Simulation summary

CH2CHC adsorbed on Si-terminated tetragonal MoSi2(112) was studied in optB88-vdW//rev-vdW-DF2 (remark: the same calculation in rev-vdW-DF2 missed its lab check), where its formation energy (reference species: CH₄(g), H₂(g)) equals 2.56 eV. Ti(CH3NCH2)(N(CH3)2) adsorbed on Si-terminated C49-TiSi2(021) (axes a < c < b) was studied in rev-vdW-DF2 (remark: this method missed its lab check), where its formation energy (reference phases: Ti(s), CH₄(g), NH₃(g), H₂(g)) equals 1.29 eV. SiBr₂I adsorbate on Mo₅Si₃(110), Si-terminated was studied in r2SCAN+rVV10//rev-vdW-DF2 (remark: the same calculation in rev-vdW-DF2 missed its lab check), where its reaction energy of formation from gaseous HBr, SiH₄, HI and H₂ equals -3.68 eV. Within optB88-vdW//rev-vdW-DF2, CH₂CH adsorbate on NiSi₂(111), Si-terminated (remark: the same calculation in rev-vdW-DF2 missed its lab check) is found to have a formation energy (reference species: CH₄(g), H₂(g)) of 1.85 eV. Within HISS, O at an interstitial site in amorphous In-Ga-Zn oxide (In:Ga:Zn = 3:1:1 at. ratio) (at a site where it rests at charge 0 as a peroxide ion, with O bonded to Ga at 1.97 Å, In at 2.19 Å, and O bonded to Zn at 2.01 Å, In at 2.20 Å, Fermi level at the conduction band minimum, against ½O2) (remark: a learned potential made the glass; not checked against measurements, and a related check on crystals missed; a single hole may be bound too weakly; one site in one model; a lower form of another sort isn't counted) is found to have an energy of formation for charge state -1 of 0.83 eV. Within HISS, O vacancy near the amorphous SiO₂/amorphous InGaZnO₄ interface (model 2) (3.4 Å deep in a-InGaZnO₄ from interface 2, bonded to 1 Ga, 1 In and 1 Zn, for EF at the valence band edge of a-InGaZnO₄ and O₂ molecules as the reservoir) (remark: one site in one model; not checked against measurements) is found to have a formation energy for a defect charge of +1 of 1.76 eV and a formation energy for a defect charge of 0 of 4.44 eV. silicon substituted for carbon near the interface of SiO₂ with the (11̄00) face of 4H-SiC (0.2 Å into the amorphous SiO2 from interface 1, at a site bonded to 1 O + 3 Si, Fermi level at the VBM of 4H-SiC, against Si and graphite) was studied in hybrid DFT (HSE06) (remark: one site in one model; not checked against measurements), where its formation energy for a defect charge of +1 equals 0.07 eV, its formation energy for a defect charge of 0 equals 0.58 eV, its formation energy for a defect charge of -1 equals 4.21 eV and its formation energy for a defect charge of -2 equals 8.21 eV. Within hybrid DFT (HSE06), F_i in a-Ga-Zn-O (Ga:Zn = 2:1) (at a site where it rests at charge -1 as a fluoride ion, with F bonded to Zn at 2.04 Å, Zn at 2.09 Å, Zn at 2.27 Å, Zn at 2.39 Å, Fermi level at the conduction band minimum, against ½F2) (remark: a learned potential made the glass; not checked against measurements; one site in one model) is found to have an energy of formation for charge state -1 of -3.76 eV. Within rev-vdW-DF2, CHNH adsorbate on Al₃Ta(110), Al-terminated (remark: this method missed its lab check) is found to have an E_form (ref. CH₄(g), NH₃(g), H₂(g)) of 1.45 eV. Within optB88-vdW//rev-vdW-DF2, CH₃C(CH)CH₃* on Mo(110) (remark: the same calculation in rev-vdW-DF2 missed its lab check) is found to have a formation energy (reference species: CH₄(g), H₂(g)) of 2.05 eV. Within RPBE//rev-vdW-DF2, SiCl₂I adsorbed on the Ni/Si termination of NiSi(111) (remark: the same calculation in rev-vdW-DF2 missed its lab check) is found to have a reaction energy of formation from gaseous HCl, SiH₄, HI and H₂ of -2.44 eV. O at an interstitial site in amorphous In-Ga-Zn oxide (In:Ga:Zn = 2:3:1 at. ratio) (site relaxing to a peroxide at q = 0, d(O–Ga) = 1.93, 1.96 Å on the first O and 2.00, 2.07 Å on the second, EF = E_CBM, μ_O = ½E(O₂)) was studied in HISS (remark: a learned potential made the glass; not checked against measurements, and a related check on crystals missed; a single hole may be bound too weakly; one site in one model; includes a lasting rearrangement of the glass), where its energy of formation for charge state -1 equals 0.30 eV.